Simulation summary

compound, symmetry, method, remark, energy of the lowest plasmon for the best-conducting or the mean polarisation [eV]
LuErTe2, R-3m, "r2SCAN, for the best-conducting or the mean polarisation", above a zero of ε1 at 2.55 eV that is too damped to count, 14.10
Mo2CuNaN4, R-3m, "r2SCAN+rVV10, for the best-conducting or the mean polarisation", above a zero of ε1 at 1.20 eV that is too damped to count, 13.07